With HSE06 on r2SCAN geometries, we obtain for a Zn atom (bonded to 4 O at 1.86 to 2.15 Å) in amorphous In-Ga-Zn oxide (In:Ga:Zn = 1:2:1) (defect-free, quenched sample 3) (remark: such values missed their lab check; a learned potential made the glass; the sign means little, as η is near 1) a quadrupole coupling C_Q of ⁶⁷Zn of -42.8 MHz.
Calculations on the reaction Hf(MeCp)2Me(OMe) → Hf(MeCp)2(OMe)* + Me* (Hf(MeCp)2Me(OMe) = methoxo(methyl)bis(methylcyclopentadienyl)hafnium) on amorphous TiO2 with 4.1 OH/nm² (surface cell area 1.46 nm²) with r2SCAN+rVV10 (remark: one patch of a glass that a learned potential made; the saddle covers only part of the step) yield a Hf-O distance at the transition state (a bond that the reaction forms) of 2.61 Å, a C-Ti distance at the transition state (a bond that the reaction forms) of 2.73 Å, a Hf-C distance at the transition state (a bond that the reaction breaks) of 2.33 Å and a lower bound on the transition state's imaginary frequency of 50 cm-1.
Calculations on La7Ni3 (No. 186) (geometry optimized at the r²SCAN level) with r2SCAN + Boltzmann transport with a constant mean free path (remark: this method missed its lab check; the bands' parts of the mean Hall coefficient nearly cancel, so unequal scattering could change even its sign) yield an ordinary weak-field Hall coefficient at 295 K (negative if electron-like) (field along a) of 2.01 ×10⁻¹⁰ m³/C, an ordinary weak-field Hall coefficient at 295 K (negative if electron-like) (field along c) of -13.4 ×10⁻¹⁰ m³/C and an ordinary weak-field Hall coefficient at 295 K (negative if electron-like) (averaged over directions) of -3.12 ×10⁻¹⁰ m³/C.
Calculations on the ligand transfer F* + BCl3 → Cl* + BFCl2, which hands Cl to a top Si atom (originally bonded to 3 O and 1 F) on α-cristobalite SiO2(101) with 4.9 F per nm² (1.63 nm² cell) with RPBE//r2SCAN+rVV10 (remark: r2SCAN+rVV10 missed its lab check on barriers) yield an activation barrier (from the adsorbed state) of 1.54 eV, a transition-state energy (relative to the separated reactants) of 1.77 eV, a reverse barrier (from the adsorbed products) of 1.60 eV and an overall barrier (largest rise from any state to a later one, desorption included) of 1.77 eV.
Calculations on an O atom (bonded to 2 In and 1 Ga; 2.54 Å from the defect) at interstitial H (charge -1; as H on metal; nearest metals In at 1.8 Å, In at 2.0 Å, Ga at 2.8 Å, In at 3.0 Å and In at 3.6 Å) in a-In-Ga-O (cation ratio In:Ga = 1:2) with LAK on r2SCAN geometries (remark: such values missed their lab check; a learned potential made the glass; usually not the lowest form at this charge; includes a lasting rearrangement of the glass) yield a quadrupole coupling C_Q of ¹⁷O of -3.36 MHz.
Calculations on interstitial molecular O2 in amorphous indium zinc oxide (In:Zn = 1:5) (charge -2, as a peroxide ion, with O bonded to Zn at 1.97 Å, Zn at 1.98 Å, and O bonded to Zn at 2.13 Å, In at 2.19 Å, Zn at 2.37 Å) with DFT-r2SCAN (remark: a learned potential made the glass) yield a O-O bond length of 1.484 Å, a highest harmonic wavenumber of the defect's atoms, with the host held of 870 cm-1 and a mean Bader charge of that O of -0.71 e.
With DFT (LDA), we obtain for Ca and Hf co-doped wurtzite AlN (8.33% and 8.33% of cation sites, respectively) (σ = 0, Al40Ca4Hf4N48 SQS (one configuration), homogeneous P reversal, wurtzite → h-BN-like → inverted wurtzite) (remark: not checked against measurements) a switching barrier of 148.0 meV per formula unit, an energy of the reversed state relative to the start, with the dopants left in place of 15.0 meV per formula unit and a spontaneous polarization (half the charge switched along c) of 122.9 μC/cm².
With DFT-r2SCAN, we obtain for an O atom (bonded to 4 In; 2.35 Å from the defect) at interstitial H (charge -1; as H on metal; nearest metals In at 1.8 Å, In at 2.0 Å, Ga at 2.8 Å, In at 3.0 Å and Ga at 3.1 Å) in a-In-Ga-O (cation ratio In:Ga = 3:1) (remark: not checked against measurements; a learned potential made the glass; usually not the lowest form at this charge; without the cell's charged background, about 0.2 eV higher per unit of positive charge; with the core hole its sign may differ) an initial-state O 1s binding-energy shift (relative to its element's mean in the defect-free film) of -0.19 eV and an initial-state O 1s binding-energy shift (relative to the same atom without the defect) of -0.11 eV.
Calculations on the reaction MoO2(NH3)* → MoO2(NH2)* + H* on Mo/N-terminated β-Mo2N(001) with harmonic transition-state theory on optB88-vdW//rev-vdW-DF2 (remark: the same calculation in rev-vdW-DF2 missed its lab check on barriers) yield a log10 of the forward rate constant in s⁻¹ (200 °C) of -0.5, a log10 of the forward rate constant in s⁻¹ (300 °C) of 1.7, a log10 of the forward rate constant in s⁻¹ (400 °C) of 3.2 and a log10 of the backward rate constant in s⁻¹ (300 °C, per site at unit coverages) of -1.6.
With optB88-vdW//rev-vdW-DF2, we obtain for the bond scission of adsorbed SiH3F that gives SiH2F* and H* on molybdenum (321) (remark: not checked against measurements) a reaction energy (each species adsorbed separately) of -1.03 eV.
Calculations on Ta adatom on a free-standing 1T-TiS2 monolayer containing a single top-layer S vacancy with r2SCAN+rVV10 (remark: not checked against measurements; the atom pulls one of the sheet's from its place; assumes that the spin changes freely) yield a barrier to pass through the sheet from its deepest site of 1.77 eV.
Calculations on a C atom (in C4F5; bonded to F and C, and to O of the surface) of reacted hexafluorobutadiene (split into F (on Ru) and C4F5 (on O and Ru)) on Ru(0001) surface with a 1/4 ML p(2×2) oxygen adlayer in hcp hollow sites (coverage = 0.99/nm2) with r2SCAN ΔSCF on r2SCAN+rVV10 geometries (remark: its lab check passed, but had no case like this; other products may be lower) yield a core-level C 1s binding energy (from the Fermi level, calibrated to one measured line) of 287.73 eV.
With HSE06 + Boltzmann transport with a constant mean free path, we obtain for Hf6PtAl2 (No. 189) (geometry optimized at the r²SCAN level) (remark: the same calculation in r2SCAN missed its lab check; so anisotropic that a polycrystal's value can lie far from the mean) an ordinary weak-field Hall coefficient at 295 K (negative if electron-like) (field along a) of -4.07 ×10⁻¹⁰ m³/C, an ordinary weak-field Hall coefficient at 295 K (negative if electron-like) (field along c) of 20.0 ×10⁻¹⁰ m³/C and an ordinary weak-field Hall coefficient at 295 K (negative if electron-like) (averaged over directions) of 3.96 ×10⁻¹⁰ m³/C.
With DFT (LDA), we obtain for Lu-substituted wurtzite GaN (33.3% cation-site substitution) ((0001) film, -1% epitaxial strain, one Ga32Lu16N48 SQS supercell, single-domain state) (remark: the same calculation in r2SCAN+rVV10 missed its lab check) a piezoelectric constant d33,f of a clamped film (along its normal) of 5.98 pm/V.
Calculations on SrIn4 (I4/mmm) (r2SCAN structure) with DFT-r2SCAN yield a ballistic conductance per area (across the (001) plane) of 0.151 ×10¹⁵ S/m², a ballistic conductance per area (across the (100) plane) of 0.310 ×10¹⁵ S/m², a ballistic conductance per area (across the (110) plane) of 0.297 ×10¹⁵ S/m², a ballistic conductance per area (across the (101) plane) of 0.292 ×10¹⁵ S/m² and a ballistic conductance per area (across the (111) plane) of 0.289 ×10¹⁵ S/m².
With transition-state theory on r2SCAN+rVV10, we obtain for bis(dimethylamino)dimethylsilane adsorbed on Mo native oxide, modeled as a-MoO3 with 4.1 OH/nm² (surface cell area 1.46 nm²) (remark: not checked against measurements; an electron probably moves on adsorption; one patch of a glass that a learned potential made; the adsorbed molecule is an ion) a Arrhenius activation energy of molecular desorption (250 °C) of 0.97 eV, a log10 of the prefactor of molecular desorption in s⁻¹ (250 °C) of 17.8, a log10 of the rate constant of molecular desorption in s⁻¹ (150 °C) of 6.2, a log10 of the rate constant of molecular desorption in s⁻¹ (250 °C) of 8.4, a log10 of the rate constant of molecular desorption in s⁻¹ (350 °C) of 9.9 and a log10 of the rate constant of molecular desorption in s⁻¹ (450 °C) of 11.0.